First-principles data

Crystal	Space group	System	Functional	Result
tetragonal ClNTh	P4/nmm	-	DFT (PBEsol)	volume 19 Å³/atom
In4Al2P5As	Pmm2	Ti substituting for Al (site 1 of 2), 1 in 4	DFT (r2SCAN)	lattice constant a 4.128 Å; lattice constant b 4.123 Å; lattice constant c 17.27 Å; mean distance from the doped site to its 4 nearest neighbours 2.472 Å; change in volume per atom 0.972 %